Computed values

Q: What does DFT (LDA) give for the (100) Ag3Sn surface (Pmmn, No. 59) (4.7 Å slab)?
A: The surface energy is 0.90 J/m².

Q: What does DFT-PBE give for a sheet of Hf3ZrSn4Se16 (remark: doubtful: it includes the strain energy of another functional's geometry)?
A: The energy of formation is -0.79 eV per atom.

Q: What does rev-vdW-DF2 give for the (010) surface of HfZrO4 (Pc) (15.7 Å film)?
A: The ionization potential is 7.49 eV.

Q: What does PET-OMat-S (machine-learned potential) give for a Mn-for-W substitution in WGeSi (I4mm, No. 107) (1/9 substitution)?
A: The substitution energy is 0.32 eV.

Task: estimate the vdW-DF-cx result for Si.
Answer: calculated band gap 0.58 eV
Experimentally, Si (Fd-3m) has a band gap of 1.12 eV (adamantine, 300 K).

Task: estimate the DFT-PBE result for a neutral Zr monovacancy (site 2 of 2) in ordered Zr0.75Ti0.25N (P4/mmm, No. 123) (+0.75% biaxial strain in the (001) plane, 32-atom supercell).
Answer: mean outward shift of the defect site's first shell of neighbours 0.050 Å and largest shift of a host atom 0.199 Å

Q: What does DFT (r2SCAN) give for a neutral W antisite on the Ta site in TaNbWC3 (I4mm, No. 107) (30-atom supercell, referenced to the pure elements) (remark: doubtful: it includes the strain energy of another functional's geometry)?
A: The defect formation energy is 1.77 eV.

Task: estimate the DFT-PBE result for an Ag-for-W substitution in ZrWMo2Si4 (Pmm2, No. 25) (1/4 substitution).
Answer: substitution energy 0.91 eV

Task: estimate the RPBE result for a (11-20)-oriented slab of VN (about 8 Å thick, with titanium in place of the outermost vanadium).
Answer: density of states within about 0.2 eV of the Fermi level 0.428 states/eV per atom, spin polarisation near the Fermi level 41.15 % and largest spin moment on one atom 0.824 μB

Task: estimate the PW91 result for the (010) ordered W0.5Mo0.5Ge0.5Si1.5 surface (Amm2, No. 38) (6.8 Å slab).
Answer: density of states within about 0.2 eV of the Fermi level 0.663 states/eV per atom

Q: What does DFT (LDA) give for the (11-20) ordered Cd0.5Zn0.5Se surface (P3m1, No. 156) (4.1 Å slab) (remark: doubtful: it includes the strain energy of another functional's geometry)?
A: The surface energy is 0.43 J/m².

Task: estimate the DFT-PBE result for a Zn-for-Sn substitution in Au5Sn (R32, No. 155) (1/4 substitution) (remark: doubtful).
Answer: density of states within about 0.4 eV of the Fermi level 0.307 states/eV per atom

Task: estimate the PBE+D3(BJ) result for a P-for-Te substitution in ordered WS1.5Te0.5 (Pmn21, No. 31) (1/4 substitution).
Answer: lattice constant a 3.222 Å, lattice constant b 5.563 Å, lattice constant c 12.47 Å, mean distance from the doped site to its 3 nearest neighbours 2.433 Å and change in volume per atom -2.533 %

Q: What does DFT-PBE give for TiMoSi4 (F222, No. 22)?
A: The density of states within about 0.4 eV of the Fermi level is 0.374 states/eV per atom.

Q: What does DFT (LDA) give for CoAuIn2 (Cmmm, No. 65) (remark: doubtful)?
A: The net moment is 0.11 μB per atom.

Task: estimate the DFT-PBE result for the (001) surface of CoCu3 (C2/c) (7.0 Å film) (remark: doubtful: it includes the strain energy of another functional's geometry).
Answer: surface energy 2.09 J/m²